DFT results

Crystal & Space group & Method & Volume [Å³ per atom] \\
\hline
Sb2SiSe7 & P31m & r2SCAN+rVV10 & 27.1 \\
PaNiAg4 & Cmcm & r²SCAN & 17.6 \\